Simulation summary

1. TiTaW₂Co₁₂ [Amm2, orthorhombic], hafnium at the tungsten position (Hf_W) (site 1 of 2), 1 in every 4 substituted: r2SCAN meta-GGA density of states within about 0.4 eV of the Fermi level 0.814 states/eV per atom
2. PtTe₂ [P3̄m1, trigonal], indium at the platinum position (In_Pt), 1 in every 9 substituted: r2SCAN meta-GGA density of states within about 0.4 eV of the Fermi level 0.346 states/eV per atom